[HSE06 hybrid DFT] MgO(001) surface [Fm-3m], 16.8 Å slab: CBM depth below vacuum = 1.4 eV [lab value: MgO (Fm-3m): electron affinity 0.85 eV]
[GGA-PBE] Al4GaP5(100) surface [I-4], 8.7 Å slab: ionization potential = 5.6 eV